DFT results

monoclinic HfO2 (P21/c), Sr on Hf's site next to Ta on Hf's site, charge 0, spin 1/2, about C1 symmetry, nucleus: O with 1 O at 2.08 Å and 4 Hf at 2.19 to 2.46 Å, 2.08 Å from the atom with the most spin by r2SCAN on HSE06 geometries (remark: in a test radical the isotropic part was over 25% off the all-electron value) => a_iso(¹⁷O) -99.0 MHz, ¹⁷O dipolar hyperfine coupling T (A∥ = a_iso + 2T) -67.6 MHz
theta-aluminum(III) oxide, complex of a N substitutional on O and a Si substitutional on Al, charge +1, spin 1/2, on the Al site with 4 O at a mean 1.77 Å and the O site with 3 Al at a mean 1.79 Å, about C1 symmetry, nucleus: O with 3 Al at 1.77 to 1.88 Å, 2.58 Å from the atom with the most spin by hybrid DFT (HSE06) => a_iso(¹⁷O) -22.3 MHz, ¹⁷O dipolar hyperfine coupling T (A∥ = a_iso + 2T) -11.5 MHz, ¹⁷O CQ 2.83 MHz, EFG asymmetry parameter η 0.42, site spin magnetisation (Voronoi-cell integration) 0.065 electrons, local s-channel spin population (PAW-sphere projection) 0.003 electrons
HfZrO4 (Pc), Mn on Hf's site, polar orthorhombic phase, Hf and Zr in alternate (001) planes, charge -2, spin 5/2, about C1 symmetry, nucleus: O with 1 Zr at 2.04 Å, 1 Hf at 2.06 Å and 1 Mn at 2.09 Å, 2.09 Å from the atom with the most spin by DD-PBE0 on HSE06 geometries => a_iso(¹⁷O) -6.45 MHz, ¹⁷O dipolar hyperfine coupling T (A∥ = a_iso + 2T) -0.89 MHz, ¹⁷O CQ 1.29 MHz, site spin magnetisation (Voronoi-cell integration) 0.050 electrons